Crystal	Symmetry	Case	Method	Remark	Energy of formation [eV]
Nb4Zr3N7	Cm	neutral vacancy on the Nb sublattice (V_Nb) (site 1 of 4), 42 atoms per supercell, pure elements as reference	vdW-DF-cx	doubtful: it includes the strain energy of another functional's geometry	1.4
GaLa2Sb4	P-4m2	neutral interstitial B atom (B_i), 28 atoms per supercell, pure elements as reference	DFT-HSE06	doubtful: it includes the strain energy of another functional's geometry	2.9
La2AgAl7	P-4m2	neutral La interstitial, 30-atom cell, from the pure elements	DFT-r2SCAN	-	3.9
SnAlAu2Ba	P4/nmm	neutral antisite Sn on the Au sublattice (Sn_Au) (9-fold site), 30 atoms per supercell, pure elements as reference	DFT-HSE06	doubtful: it includes the strain energy of another functional's geometry	0.8